Computed values

Formula; Symmetry; System; Method; Remark; Result
overlayer of Al2O3 on (001)-oriented In0.5Ga0.5As terminated by arsenic atoms; -; "As atom (bonded to 1 H at 1.52 Å, 1 Ga at 2.49 Å, 1 Al at 2.57 Å and 1 In at 2.79 Å; 1.0 Å into the In0.5Ga0.5As from the interface) in a stack"; HSE06 ΔSCF; "atoms' shifts narrowly missed their lab check; one small model of the interface; the alloy is an ordered stand-in"; ΔBE(As 3d) vs. the In0.5Ga0.5As interior mean 0.81 eV
gallium(III) arsenide; -; substitutional antimony on the gallium site, charge 0, atom: As with 3 Ga at 2.47 Å and 1 Sb at 2.69 Å, 2.7 Å from the defect; r2SCAN ΔSCF; "such values missed their lab check; one k-point can split like atoms by about 0.3 eV"; "E_B(As 3d) − E_B(As 3d, perfect crystal) 0.14 eV; As 3d initial-state CLS vs. defect-free bulk 0.34 eV; core-hole screening component of the arsenic 3d XPS chemical shift vs. the defect-free crystal -0.20 eV"
cubic boron monoarsenide; -; boron vacancy, charge -3, atom: As with 3 B at 2.07 to 2.08 Å, 2.0 Å from the defect; PBEsol ΔSCF on r2SCAN geometries; such values missed their lab check; E_B(As 3d) − E_B(As 3d, perfect crystal) -2.42 eV
CuAu-I ordered In0.5Ga0.5As; P-4m2; arsenic-on-gallium antisite defect, In and Ga in alternate (001) planes (the real alloy is mostly random), charge 0, atom: As with 4 As at 2.58 to 2.63 Å, part of the defect; r2SCAN ΔSCF; "such values missed their lab check; one k-point can split like atoms by about 0.3 eV"; "E_B(As 3d) − E_B(As 3d, perfect crystal) 1.10 eV; As 3d initial-state CLS vs. defect-free bulk 1.20 eV; core-hole screening component of the arsenic 3d XPS chemical shift vs. the defect-free crystal -0.10 eV"